r²SCAN+rVV10//rev-vdW-DF2 gives CH3OH* decomposition to CH3O* and H* on the (10-15) face of ruthenium carrying 1.8 acetylacetonate groups per square nanometer (1.69 nm² cell, acac: acetylacetonate) (remark: the same calculation in rev-vdW-DF2 missed its lab check on clean surfaces' barriers; the barrier may be too high, as the path starts above the reactants' lowest state; the clean surface's cell may differ in width) a transition-state destabilisation relative to the clean surface, both energies referenced to the gas (positive = less stable) of 0.40 eV.
rev-vdW-DF2 predicts that the surface reaction (CH3)2NNH2_ads → CH3N(CH2)NH2_ads + H_ads on Mo(110) with 10.7 × 10¹⁴ cm⁻² of preadsorbed F (surface cell area 1.12 nm²) (remark: this method missed its lab check on clean surfaces' barriers; the layer has a lower arrangement that the search missed; the barrier may be too high, as the path starts above the reactants' lowest state; the layer rearranges into a higher form than its reference, and a lower one may exist) has a transition-state destabilisation relative to the clean surface, both energies referenced to the gas (positive = less stable) of 0.02 eV.
r²SCAN+rVV10//rev-vdW-DF2 gives IrCl3(a) → IrCl2(a) + Cl(a) on the Ir(111) surface with a preadsorbed silicon density of 7.8 atoms/nm² (1.03 nm² cell) (remark: the same calculation in rev-vdW-DF2 missed its lab check on clean surfaces' barriers; the surface itself rearranges; the clean surface's value is doubtful) a transition-state destabilisation relative to the clean surface, both energies referenced to the gas (positive = less stable) of -0.65 eV.
RPBE//rev-vdW-DF2 gives the reaction Rh(C2H4)2(acac)* → Rh(C2H4)(acac)* + C2H4* on Rh(111) precovered with 23.5 B per nm² (1.57 nm² cell, acac: acetylacetonate) (remark: the layer has a lower arrangement that the search missed; the surface itself rearranges; the search may have missed a lower arrangement of the layer; it binds differently on the clean surface; the clean surface's value is doubtful) a transition-state destabilisation relative to the clean surface, both energies referenced to the gas (positive = less stable) of -0.75 eV.